DFT results

NpMnLi2O6 (P1, no. 1) by r2SCAN+U => Curie point temperature 46 K, TMF 56 K, Curie–Weiss θ 56 K, spin wave (SW) bandwidth WSW 13 meV, stiffness constant D in the magnon dispersion E = Dq² 44 meV Å², exchange stiffness coefficient 0.65 pJ/m